1. trigonal PtCs$_2$F$_6$ (No. 164), +2.25% shear strain between [1-100] and [11-20]: DFT (PBEsol) strain energy 0.605 meV per atom, stress in shear 0.303 GPa
2. hexagonal Ni$_5$Lu (No. 191), +3% uniaxial strain along [0001]: HSE06 hybrid DFT (remark: doubtful) strain energy 7.982 meV per atom, axial stress under uniaxial loading (tensile positive) 6.155 GPa
3. γ-Nb4N3 (I4/mmm), -1.5% uniaxial strain along [110]: PET-OMat-S (machine-learned potential) strain energy 2.603 meV per atom, axial stress under uniaxial loading (tensile positive) -4.553 GPa
4. monoclinic Ta$_2$BaS$_6$ (No. 12), +2% biaxial strain in the (100) plane: PET-OMat-S (machine-learned potential) strain energy 4.925 meV per atom, average in-plane stress (tensile positive) 1.357 GPa
5. V4Mn5 (I4/mmm), +4.5% shear strain between [001] and [100]: PET-OMat-S (machine-learned potential) strain energy 6.818 meV per atom, stress in shear 4.147 GPa
6. MgCd4S3Te2 (R3m), -3% uniaxial strain along [0001]: r2SCAN meta-GGA strain energy 5.064 meV per atom, axial stress under uniaxial loading (tensile positive) -1.732 GPa
7. IrCu11 (P-62m), +1.5% biaxial strain in the (11-20) plane: PET-OMat-S (machine-learned potential) strain energy 3.729 meV per atom, average in-plane stress (tensile positive) 3.204 GPa
8. trigonal MnCo (No. 156), +1.2% biaxial strain in the (10-10) plane: MEAM (force field) strain energy 2.605 meV per atom, average in-plane stress (tensile positive) 2.927 GPa
9. wurtzite InP, -0.8% biaxial strain in the (10-10) plane: PET-OMat-S (machine-learned potential) strain energy 1.176 meV per atom, average in-plane stress (tensile positive) -0.916 GPa
10. tetragonal Ni$_2$CeP$_2$ (No. 139), -1.6% biaxial strain in the (100) plane: PET-OMat-S (machine-learned potential) strain energy 6.307 meV per atom, average in-plane stress (tensile positive) -4.330 GPa
11. tetragonal ordered MgSn$_{0.5}$Si$_{0.5}$N$_2$ (No. 82), -4.5% biaxial strain in the (001) plane: PBEsol+D3 strain energy 21.17 meV per atom, average in-plane stress (tensile positive) -6.693 GPa
12. tetragonal AlGa$_2$As$_3$ (No. 119), -2.4% biaxial strain in the (001) plane: DFT (PBEsol) strain energy 9.862 meV per atom, average in-plane stress (tensile positive) -2.929 GPa
13. HfSiO4 (F-43m), +1.2% uniaxial strain along [110]: SCAN+rVV10 strain energy 0.732 meV per atom, axial stress under uniaxial loading (tensile positive) 0.807 GPa
14. monoclinic ordered Pd$_2$In$_{0.5}$Ga$_{2.5}$ (No. 8), +6.75% shear strain between [010] and [100]: PET-OMat-S (machine-learned potential) strain energy 7.290 meV per atom, stress in shear 2.008 GPa
15. monoclinic Mn$_3$CoFe$_2$ (No. 10), -1% biaxial strain in the (010) plane: MEAM (force field) strain energy 1.881 meV per atom, average in-plane stress (tensile positive) -2.580 GPa
16. orthorhombic Ag$_3$CuLaSi$_2$ (No. 38), +3% biaxial strain in the (001) plane, other dimensions held: r2SCAN meta-GGA (remark: doubtful) strain energy 19.85 meV per atom
17. monoclinic Ag$_3$Au$_8$ (No. 12), +3% biaxial strain in the (001) plane: PET-MAD-S 1.6 (machine-learned potential) strain energy 8.811 meV per atom, average in-plane stress (tensile positive) 2.669 GPa
18. trigonal Mo$_2$ZrO$_8$ (No. 164), +2% uniaxial strain along [1-100]: MACE-MPA-0+D3(BJ) (machine-learned potential) strain energy 1.349 meV per atom, axial stress under uniaxial loading (tensile positive) 1.376 GPa
19. delta-Ni$_2$Al$_3$ (No. 164), +1.5% shear strain between [1-100] and [0001]: MACE-MPA-0 (machine-learned potential) strain energy 0.859 meV per atom, stress in shear 1.327 GPa
20. tetragonal Au$_5$Ti$_3$ (No. 123), +0.75% shear strain between [001] and [100]: DFT (PBEsol) strain energy 0.205 meV per atom, stress in shear 0.545 GPa
21. ordered Sb$_2$S$_{0.5}$Se$_{0.5}$Te$_2$, 2D form, -1% uniaxial strain along a shortest lattice vector: CHGNet 0.3.0 (machine-learned potential) strain energy 0.104 meV per atom, 2D uniaxial stress σ (positive in tension) -0.115 N/m
22. orthorhombic ordered Hf$_{0.25}$Ti$_{0.75}$Si (No. 47), -2% uniaxial strain along [100]: PET-MAD-S 1.6 (machine-learned potential) strain energy 3.327 meV per atom, axial stress under uniaxial loading (tensile positive) -3.627 GPa
23. trigonal CuTiB (No. 164), -3% biaxial strain in the (0001) plane: r2SCAN meta-GGA strain energy 21.50 meV per atom, average in-plane stress (tensile positive) -9.800 GPa
24. orthorhombic Al$_2$Cr$_3$B$_2$ (No. 65), -1% biaxial strain in the (001) plane: PET-OMat-S (machine-learned potential) (remark: not the ground state) strain energy 2.502 meV per atom, average in-plane stress (tensile positive) -3.844 GPa